With DFT-HSE06, we obtain for GeSi5 (space group C2/m) a theoretical band gap of 1.16 eV.